RPBE//r2SCAN+rVV10 run on hydroxylated (101) surface of α-cristobalite SiO2, 4.9 OH nm⁻², all single silanols, reaction O-Sb(OEt)2* → O-Sb(OH)(OEt)* + CH2=CH2 (alkene elimination; following O-H* + Sb(OEt)3 → O-Sb(OEt)2* + EtOH; the grafted Sb is bonded to one O of the surface), periodic surface cell, 1.63 nm² (remark: not checked against measurements) finished: reaction energy (to the separated products) = 0.54 eV, reaction energy (to the separated products, at the best site found) = 0.23 eV, reaction energy (to the adsorbed products, before desorption) = 0.53 eV, desorption energy of the gaseous product = 0.01 eV
HSE06-D3(BJ)//r2SCAN+rVV10 run on H-covered AlN(0001)-2×2 with N adatoms, reaction GeH4(g) + H* → GeH3* + H2(g) (exchange with a surface group; the molecule's H atom bonds to the surface group's H atom, and the rest of the molecule stays on the surface) at a surface N adatom, 1.00 nm² cell (remark: not checked against measurements; other bonds change too; the product isn't quite the equation's) finished: reaction energy (from the separated reactants to the separated products) = 2.32 eV, desorption energy of the gaseous product = 0.12 eV
r2SCAN on HSE06 geometries run on monoclinic hafnia, In–Nb defect pair (In_Hf–Nb_Hf), charge -1, spin 1/2, about C1 symmetry, nucleus: Nb with 7 O at 1.94 to 2.27 Å, part of the defect and with the most spin (remark: not checked against measurements) finished: quadrupole coupling eQVzz/h of ⁹³Nb = 115 MHz
B3LYP-D4/C-PCM run on second intermediate in the aqueous cleavage of the Si-Si bond of SiH-Si at a corner of a ten-atom cage cut from silicon and capped with H, as on a (111) face (a cluster model of silicon) by OH⁻, 3 further explicit waters, etchant at 1 mol/L, associative path; at this point: with the bond broken and a new group on the center finished: Si-Si distance (bond to the leaving group) = 2.933 Å, Si-O distance (new bond) = 1.739 Å, angle between the new bond and the bond to the leaving group = 173 degrees
PBEsol run on rock salt GaN with Li on 12.5% of the cation sites and Ti on 25% of the cation sites, stress-free, one quasi-random Ga30Ti12Li6N48 cell (remark: the same calculation in r2SCAN+rVV10 missed its lab check) finished: energy relative to the wurtzite phase = 328.0 meV per formula unit
PBEsol ΔSCF on HSE06 geometries run on Si4O5N2 on (001) silicon, Si atom (bonded to 4 Si at 2.33 to 2.47 Å; 4.1 Å from the defect's centre; 5.2 Å into the Si from the interface) at interstitial H (charge -1; 7.4 Å into the Si from the interface) in a stack (remark: atoms' shifts narrowly missed their lab check; one small model of the interface; the frozen core made Si's shifts 12% too large in test molecules) finished: core-level Si 2p binding-energy shift (relative to the same atom without the defect) = -0.61 eV, initial-state part of the Si 2p shift (relative to the same atom without the defect) = -0.51 eV, final-state (screening) part of the Si 2p shift (relative to the same atom without the defect) = -0.10 eV
HSE06 on r2SCAN geometries run on amorphous indium zinc oxide with an atomic In:Zn ratio of 1:3, Zn atom (bonded to 4 O; 2.41 Å from the defect) at interstitial H (charge +1; as a hydroxyl; nearest metals Zn at 2.3 Å, Zn at 2.4 Å, In at 2.7 Å, Zn at 2.9 Å and Zn at 3.2 Å) (remark: such values missed their lab check; a learned potential made the glass; includes a lasting rearrangement of the glass) finished: quadrupole coupling C_Q of ⁶⁷Zn = 26.6 MHz
HSE06 run on rutile (titanium dioxide), Rh substitutional on Ti (Rh_Ti), charge +1, spin 1, about Cs symmetry, nucleus: O with 1 Rh at 1.96 Å and 2 Ti at 1.96 to 2.00 Å, 1.96 Å from the atom with the most spin, mean of 4 alike finished: isotropic ¹⁷O hyperfine coupling a = -4.51 MHz, axial ¹⁷O hyperfine coupling b (A∥ = a + 2b) = -7.93 MHz, quadrupole coupling eQVzz/h of ¹⁷O = -5.30 MHz, field-gradient asymmetry η = 0.20, net spin on the atom (in its Voronoi cell) = 0.081 electrons, net s spin on the atom (in its PAW sphere) = 0.002 electrons